transition-state theory on rev-vdW-DF2//r2SCAN+rVV10 (no better than guessing on published processes) predicts that the initial uptake of tetrakis(dimethylamido)molybdenum after the inhibitor (dimethylamino)trimethylsilane (100 Pa; a full layer wherever it stays) on bare (100) face of TiN vs. amorphous SiO2 with 4.1 OH per nm² (10 Pa precursor partial pressure) (remark: this method missed its lab check on sticking probabilities; first steps on ideal surfaces, not a film's selectivity; one patch of a glass that a learned potential made; the slab has a lower form; this approach missed its lab check on selectivity; uptake on SiO2 is rough; uptake on TiN(100) may be too high) has a decimal log of the ratio of uptake rates on TiN(100) and on SiO2 at 150 °C of 37.4 and a decimal log of the ratio of uptake rates on TiN(100) and on SiO2 at 250 °C of 31.9.